Computed values

Within r2SCAN on r2SCAN+rVV10 geometries, intact adsorbed Pt(MeCp)Me3 on Ir(111) with a quarter monolayer of O adsorbed at fcc hollows in a (2×2) pattern (coverage 0.98 per nm²) is found to have a work function after adsorption of 4.16 eV. Intact adsorbed SiMe3(NEt2) on bare Mo(110) (coverage 0.89 per nm²) was studied in r2SCAN on r2SCAN+rVV10 geometries, where its work function after adsorption equals 3.22 eV. Intact adsorbed acetylacetone (enol) on bare cubic TaN(100), distorted (coverage 0.65 per nm²) was studied in r2SCAN on r2SCAN+rVV10 geometries (remark: the thin slab distorts; the surface is metastable, as it has a lower form; at best metastable, as a reacted form is lower), where its work function after adsorption equals 3.20 eV. Intact adsorbed SiH2 on uncovered (111) face of CoSi$_{2}$ with a terminal silicon–cobalt–silicon trilayer (coverage 0.91 per nm²) was studied in r2SCAN on r2SCAN+rVV10 geometries, where its work function after adsorption equals 5.10 eV. Intact adsorbed AsH3 on Ru(0001)-(2×2) with 0.25 ML of O in hcp sites (coverage 0.99 per nm²) was studied in r2SCAN on r2SCAN+rVV10 geometries (remark: at best metastable, as a reacted form is lower), where its work function after adsorption equals 4.61 eV. Within r2SCAN on r2SCAN+rVV10 geometries, intact adsorbed SiH3Cl on bare (010) surface of NiSi (space group Pnma, b < a and b < c) (coverage 0.89 per nm²) (remark: the thin slab distorts; the surface is metastable, as it has a lower form; partly dissociated, with a bond stretched by over 18%; at best metastable, as a reacted form is lower) is found to have a work function after adsorption of 4.86 eV. Within r2SCAN on r2SCAN+rVV10 geometries, intact adsorbed MoO2Cl2 on pristine Rh(111) (coverage 1.01 per nm²) (remark: at best metastable, as a reacted form is lower) is found to have a work function after adsorption of 5.75 eV. Intact adsorbed H2S on clean RuAl(110) (coverage 1.00 per nm²) was studied in r2SCAN on r2SCAN+rVV10 geometries (remark: at best metastable, as a reacted form is lower), where its work function after adsorption equals 4.15 eV.